Simulation summary

Compound	Symmetry	Case	Functional	Remark	Result
CsRh2As2	I4/mmm	at the r2SCAN equilibrium geometry	DFT (PBEsol)	-	Sharvin conductance per unit area through the (001) plane 0.115 ×10¹⁵ S/m²; Sharvin conductance per unit area through the (100) plane 0.344 ×10¹⁵ S/m²; Sharvin conductance per unit area through the (110) plane 0.333 ×10¹⁵ S/m²; Sharvin conductance per unit area through the (101) plane 0.334 ×10¹⁵ S/m²; Sharvin conductance per unit area through the (111) plane 0.329 ×10¹⁵ S/m²
a-Al2O3 (7.2 OH/nm²)	-	reaction O-H* + Mo(NMe2)4 → O-Mo(NMe2)3* + HNMe2 (Mo(NMe2)4 = tetrakis(dimethylamido)molybdenum) at a full inhibitor layer of (dimethylamino)trimethylsilane (bound by SiMe3(NMe2) + H* → SiC3H9* + C2H7N; 2.7 per nm²), less one molecule per cell,, in-plane cell area 1.11 nm²	HSE06-D3(BJ)//r²SCAN+rVV10	not checked against measurements; one patch of a glass that a learned potential made; the slab has a lower form	reaction energy from the separated reactants to the adsorbed products -0.78 eV; overall reaction energy, separated reactants to separated products -0.70 eV
one F atom replacing one O atom in a-InGaZnO4	-	fourfold O site in the pristine host, with Zn at 1.97 Å and In at 2.06, 2.20 and 2.21 Å	DD-PBE0	a learned potential made the glass; not checked against measurements; one site in one model	ΔE_rxn of O vacancy filling (½F2 reference, charge 0 → +1, E_F = E_C, negative when favored) -3.14 eV; ΔE_rxn of O vacancy filling (½F2 reference, charge +2 → +1, E_F = E_C, negative when favored) -4.47 eV
LaSi2	I41/amd	0.2 at.% excess Si	r²SCAN + transition-state theory with r²SCAN vibrations	this method missed its lab check on diffusion in compounds; leaves out a mechanism that could be faster; a lower path may exist	local Arrhenius slope −k_B ∂ln D/∂(1/T) at 300 °C for net-transport, non-tracer D of whole formula units within the basal plane 2.97 eV; log10 of the mass-transport (not tracer) diffusion coefficient of whole formula units in cm²/s at 100 °C in the basal plane -41.9; log10 of the mass-transport (not tracer) diffusion coefficient of whole formula units in cm²/s at 300 °C in the basal plane -27.9; log10 of the mass-transport (not tracer) diffusion coefficient of whole formula units in cm²/s at 400 °C in the basal plane -24.0; D_0 for net transport of whole formula units (not tracer), ⟂ c 0.02 cm²/s; diffusional activation volume, net transport of stoichiometric formula units rather than tracer, in-plane (basal) 1.51 atomic volumes
rutile cell of 8 TiO2 formula units in which hafnium replaces 5 of the titanium atoms	-	one quasi-random cell, stress-free, space group Imm2, the ideal rutile cell's axes a ≤ b, single domain at 0 K and fixed strain	r²SCAN+rVV10 with PBEsol's Born charges and ε∞	this method missed its lab check; the cell is polar, so this may be a frozen ferroelectric's response; undoped rutile TiO2 comes out much too soft	average static dielectric constant 42.5; ε_s along a 39.2; static relative permittivity along the b axis 39.2; static relative permittivity along the c axis 49.2
a-InGaZnO (In:Ga:Zn = 1:3:6)	-	Zn atom (neighbours O at 1.88, 1.96, 2.03 and 2.06 Å; nearest metal Zn at 2.80 Å; 2.29 Å from the defect) at an O vacancy (charge +1; the missing O was bonded to 1 Ga and 3 Zn; nearest metals Zn at 1.8 Å, Zn at 2.1 Å, Zn at 2.3 Å, Ga at 2.7 Å and Zn at 2.9 Å)	LAK on r²SCAN geometries	a learned potential made the glass; this form is never the stable one in HSE06	integrated s spin density within the atom's PAW sphere -0.002 electrons; on-site p spin magnetisation within the PAW radius -0.002 electrons; d-orbital spin population in the atom's PAW sphere 0.004 electrons
ZnTe (zinc telluride)	-	B_{Te} center	r²SCAN+rVV10	this charge state isn't settled	Bader charge of the B atom in charge state -1 -0.57 e
neutral complex [MoO(OH)3(H2O)] in water	-	trigonal bipyramidal, doublet	ωB97M-V/SMD//B3LYP-D4 with 12 explicit outer waters	-	average total IAO charge on the outer-sphere water molecules 0.03 e
a-HfO2 with 6.7 F/nm²	-	(dimethylamino)trimethylsilane adsorbed, in-plane cell area 1.19 nm²	optB88-vdW//r²SCAN+rVV10	not checked against measurements; one patch of a glass that a learned potential made; the slab has a lower form	non-dissociative adsorption energy (negative if bound) -1.57 eV
zinc blende Al0.75Sc0.25N with In on 16.7% of the cation sites	-	stress-free, one quasi-random Al28Sc12In8N48 cell	r2SCAN meta-GGA	not checked against measurements	total energy difference with respect to the wurtzite phase 81.8 meV per formula unit
gaseous BCl3	-	-	PBE0-D3(BJ)	-	B-Cl bond distance 1.74 angstrom
H2 adsorbed on Rh(211) with an H precoverage of 15.0 nm⁻²	-	slab cell with a surface area of 1.07 nm²	optB88-vdW//rev-vdW-DF2	the same calculation in rev-vdW-DF2 missed its lab check on clean surfaces; a pose with a barely broken bond is lower; an adsorbed state may be short-lived; only a state on top of the layer, and a chemisorbed one may have been missed; it may split as it lands	energy of adsorption (negative = exothermic) -0.08 eV
O atom loss from gaseous PO2F to form POF	-	-	PBE0-D3(BJ)//ωB97X-D3(BJ)	not checked against measurements	BDE(0 K) 4.67 eV
an N dangling bond (backed by three Ga) with added H near the interface of SiO2 on the polar faces of Al0.25Ga0.75N	-	1.1 Å into the Al0.25Ga0.75N from interface 2, the N face, (000-1), of Al0.25Ga0.75N against SiO2	HISS	one site in one model; shallow levels aren't counted; a lower structure may be missing	stable charge from the valence band maximum to the conduction band minimum of Al0.25Ga0.75N 0.00 e
gas-phase dissociation TeH(iPr) → Te(iPr) + H	-	-	ωB97M-V//ωB97X-D3(BJ)	not checked against measurements; a structure keeps a stray imaginary mode	BDE(0 K) 2.68 eV
WF⁻ + Cl dissociation channel of electron attachment to an isolated WFCl molecule	-	-	B2GP-PLYP-D3(BJ)//ωB97X-D3(BJ)	not checked against measurements; a ground state's spin is unsure	minimum energy thermochemically required for the reaction at 0 K 3.76 eV
TiN (titanium mononitride)	Fm-3m	boron trapped by the nitrogen vacancy, B coordinated by 6 Ti, vacancy formation energy included, B from B2H6 releasing H2, removed N referenced to elemental N	PBEsol on rescaled r²SCAN geometries	not checked against measurements	solution energy E_sol excluding zero-point energy 2.84 eV; solution energy E_sol with r²SCAN ZPE 2.54 eV
gaseous TiF⁻	-	triplet, anion of: titanium monofluoride	ωB97X-D3(BJ)	-	vibrational zero-point energy 0.035 eV; harmonic wave number ν̃_harm 563 cm⁻¹
methylated amorphous SiO2 (a model of SiOCH), with 2.8 Si-CH3 and 1.4 OH per nm²	-	reaction OH* + BuPO3H2 → O2P(OH)Bu* + H2O (BuPO3H2 = butylphosphonic acid), 1.45 nm² cell, gas at 10 Pa	transition-state theory on rev-vdW-DF2//r²SCAN+rVV10	this method missed its lab check on sticking probabilities; one patch of a glass that a learned potential made; the slab may have a lower form	E_a(from adsorbed state, 250 °C) in the Arrhenius rate law 0.81 eV; log10 of the rate constant from the adsorbed state in s⁻¹ at 250 °C 4.0; log10 of the back-reaction rate constant in s⁻¹ at 250 °C 7.8; log10 of the reactive uptake coefficient at 250 °C -4.9
one ruthenium atom on free-standing monolayer 1H-MoSe2 with oxygen in place of one selenium of the upper face	-	at the energy maximum along the penetration reaction coordinate	r²SCAN+rVV10	-	shortest Ru–Se interatomic distance 2.39 angstrom; E_def(sheet) 5.53 eV
gaseous Al(CH2SiMe3)3 (CH2SiMe3 has SMILES C[Si](C)(C)[CH2-])	-	from the crystal with space group P-1, 2 formula units per primitive cell, hypothetical packing copied from the In analogue	rev-vdW-DF2	-	μ 0.23 D; mean bond length ⟨d(Al–C)⟩ 1.962 angstrom
a-InGaZnO (In:Ga:Zn = 1:1:4)	-	In atom (bonded to 5 O; 3.93 Å from the defect) at interstitial H (charge -1; as H on metal; nearest metals Ga at 1.6 Å, Zn at 2.6 Å, Zn at 2.9 Å, Zn at 3.0 Å and Zn at 3.0 Å)	HSE06 on r²SCAN geometries	such values missed their lab check, which had only other elements; a learned potential made the glass; usually not the lowest form at this charge; the sign means little, as η is near 1	¹¹⁵In C_Q 264 MHz
gaseous WOCl4(NH3)	-	-	PBE0-D3(BJ)	-	μ 4.57 D; energy of the highest-lying occupied molecular orbital -8.60 eV; computed frontier orbital energy gap 4.15 eV; zero-point vibrational energy (ZPVE) 125.0 kJ/mol; standard absolute molar entropy, 298 K 450 J/(mol K); harmonic frequency of the strongest IR band 364 cm⁻¹
SiH2 on clean Ru(0001)	-	non-dissociative adsorption, θ = 0.99 nm⁻²	vdW-DF2	partly dissociated, with a bond stretched by over 18%; at best metastable, as a reacted form is lower in r2SCAN+rVV10	minimum Si-Ru distance between adsorbate Si and surface Ru 2.42 angstrom
gaseous TiCp2⁺	-	cation of: bis(cyclopentadienyl)titanium	ωB97M-V//ωB97X-D3(BJ)	-	ground-state multiplicity 2
AlN(0001) slab in which three of every four top aluminum atoms carry NH2 and the fourth carries NH3	-	reaction N-H* + MoCl5 → N-MoCl4* + HCl, 1.00 nm² supercell, gas pressure 10 Pa	transition-state theory on r²SCAN+rVV10	this method missed its lab check on sticking probabilities; a lower path may exist; a proton moves first, over the path's highest saddle; other bonds change too; the polar slab has an unscreened field	log10 of the back-reaction rate constant in s⁻¹ at 250 °C -3.0; log10 of the reactive uptake coefficient at 250 °C -3.2
[Pb(H3SiO4)(H2O)3]⁺ in aqueous solution	-	seesaw, singlet, ligand bound by 1 O, protonated at O ×3; ligand, in any protonation state: silicate	B3LYP-D4/C-PCM with 12 explicit outer waters	-	avg. d(Pb–O_ligand) 2.278 angstrom; mean Pb–O(water) bond distance 2.583 angstrom; number of hydrogen bonds donated to outer-sphere water molecules 7; n_HB accepted from outer-shell waters 5
neutral V atom interacting with a second neutral V atom in vacuum	-	lowest state found, E(AB) − E(A) − E(B)	scalar-relativistic Hartree-Fock	not checked against measurements	pair potential V(r) at r = 0.2 Å 9965.3 eV; pair potential V(r) at r = 0.25 Å 6190.5 eV; pair potential V(r) at r = 0.3 Å 3985.1 eV; pair potential V(r) at r = 0.35 Å 2663.7 eV; pair potential V(r) at r = 0.4 Å 1856.3 eV; pair potential V(r) at r = 0.45 Å 1345.8 eV
3C-silicon carbide	-	Ca_{Si} center, q = -1, 1 unpaired spin, without phonon-carrier scattering	PBEsol (partly with r²SCAN force constants) + T-matrix and Boltzmann transport	the same calculation in r2SCAN missed its lab check on dopants that give free carriers; the defect's scattering is probably a little low; leaves out scattering by the defect's spin or reorientation; may not be converged in the phonon mesh; from a small supercell, whose images affect the defect strongly; sensitive to a small gap between the defect's levels	lattice heat conductivity for 1 × 10¹⁷ defects per cubic centimetre at 300 K 480 W/m·K; lattice thermal conductivity at 300 K for a defect concentration of 1 × 10¹⁸ cm⁻³ 458 W/m·K; lattice thermal conductivity κ_l (300 K, 1e19 defects/cm³) 355 W/m·K; lattice thermal conductivity (LTC) with 1 × 10^20 defects/cm^3 at T = 300 K 173 W/m·K
bare NiSi (010) substrate (Pnma axes, b < a, c)	-	Si atom (in ClSi; bonded to Cl, and to Ni and 2 Si of the surface) of reacted SiCl2 (split into ClSi (on Ni and Si) and Cl (on Si)), at a coverage of 0.89/nm²	r²SCAN on r²SCAN+rVV10 geometries	the thin slab distorts; the surface is metastable, as it has a lower form; other products may be lower	Bader charge on Si in the ground state 0.88 e; Bader charge on core-ionised Si, counting the hole's positive charge -0.11 e; adsorbate's uptake of Bader electrons in response to core ionisation (overstates the charge transfer) 1.77
wurtzite CdSe	P63mc	interstitial N	r²SCAN+rVV10 with HSE06 band edges	a lower state may be missing; spin-orbit coupling matters here, and is left out; a charge may not be stable	(0/−) charge transition level above the VBM 1.47 eV; (0/−) charge transition level below the CBM 0.11 eV
bare Cu(111) slab	-	reaction HfCp2Me2 → Hf(C5H5)2Me* + Me* (HfCp2Me2 = bis(cyclopentadienyl)dimethylhafnium), in-plane cell area 0.88 nm²	r²SCAN+rVV10	-	q_Bader of the reacting Hf atom at the transition state 2.10 e; q_Bader of the reacting C atom at the transition state -0.42 e